{"compound": "hydroxylated monoclinic HfO2(-111) surface (2.3 terminal OH/nm², 2.3 bridging OH/nm²)", "system": "adsorbed product of the step Ru(dmbd)(CO)3 → Ru(dmbd)(CO)2* + CO (dmbd = 2,3-dimethylbutadiene), coverage 0.76 per nm²", "method": "r2SCAN on r2SCAN+rVV10 geometries", "remark": "the product may have lower forms", "shift of the vacuum level by the adsorbate (relative to the adsorbate-free surface) [eV]": -0.22}